{"formula": "carbon-depositing step CH2C* → CH2* + C* on the (211) face of rhodium", "xc": "rev-vdW-DF2", "C···C distance in the TS, breaking bond [Å]": 1.79, "rigid-slab imaginary frequency at the first-order saddle point, given as a positive number [1/cm]": 414, "total net Bader charge of the adsorbed species in the TS geometry [e]": -0.54, "ΔZPE‡ (forward) [eV]": -0.07}
{"formula": "the reaction ring-C6* → chain-C6* on Ru(10-15)", "case": "chain-C6: a chain of bare carbon atoms, ring-C6: a ring of bare carbon atoms", "xc": "rev-vdW-DF2", "C···C distance in the TS, breaking bond [Å]": 1.91, "rigid-slab imaginary frequency at the first-order saddle point, given as a positive number [1/cm]": 510, "total net Bader charge of the adsorbed species in the TS geometry [e]": -1.72, "ΔZPE‡ (forward) [eV]": -0.06}
{"formula": "elementary step CHCCHCHC* → CCHCHC* + CH* over the Si termination of C49-TiSi2(021) indexed with a < c < b", "xc": "rev-vdW-DF2", "remark": "the barrier may be too low, as DFT didn't follow the whole path", "C···C distance in the TS, breaking bond [Å]": 2.32, "rigid-slab imaginary frequency at the first-order saddle point, given as a positive number [1/cm]": 52, "total net Bader charge of the adsorbed species in the TS geometry [e]": -3.80, "ΔZPE‡ (forward) [eV]": -0.09}
{"formula": "the reaction CHC* → CH* + C* on Si-terminated MnP-type RhSi(011) (axes b < a < c)", "xc": "rev-vdW-DF2", "C···C distance in the TS, breaking bond [Å]": 2.15, "rigid-slab imaginary frequency at the first-order saddle point, given as a positive number [1/cm]": 322, "total net Bader charge of the adsorbed species in the TS geometry [e]": -2.22, "ΔZPE‡ (forward) [eV]": -0.09}
{"formula": "elementary step CH2C(O)CHC(O)O* + * → CH2C(CH)O* + CO2* on Cu(111)", "xc": "rev-vdW-DF2", "C···C distance in the TS, breaking bond [Å]": 2.22, "rigid-slab imaginary frequency at the first-order saddle point, given as a positive number [1/cm]": 276, "total net Bader charge of the adsorbed species in the TS geometry [e]": -1.25, "ΔZPE‡ (forward) [eV]": -0.08}
{"formula": "CCC* + C* formation from the star isomer of C4* on the (110) surface of molybdenum", "case": "star-C4: three bare carbon atoms around a fourth", "xc": "rev-vdW-DF2", "C···C distance in the TS, breaking bond [Å]": 1.91, "rigid-slab imaginary frequency at the first-order saddle point, given as a positive number [1/cm]": 406, "total net Bader charge of the adsorbed species in the TS geometry [e]": -2.61, "ΔZPE‡ (forward) [eV]": -0.04}
{"formula": "the reaction C2* → 2 C* on Al/Ni-terminated NiAl(110)", "xc": "rev-vdW-DF2", "remark": "a much lower path may exist", "C···C distance in the TS, breaking bond [Å]": 2.00, "rigid-slab imaginary frequency at the first-order saddle point, given as a positive number [1/cm]": 55, "total net Bader charge of the adsorbed species in the TS geometry [e]": -3.01, "ΔZPE‡ (forward) [eV]": -0.06}
{"formula": "elementary step CH3C(O)2CHC(CH3)O* + * → CH3C(CH)O* + CH3C(O)O* on Ir(111)", "xc": "rev-vdW-DF2", "C···C distance in the TS, breaking bond [Å]": 1.95, "rigid-slab imaginary frequency at the first-order saddle point, given as a positive number [1/cm]": 439, "total net Bader charge of the adsorbed species in the TS geometry [e]": -0.96, "ΔZPE‡ (forward) [eV]": -0.04}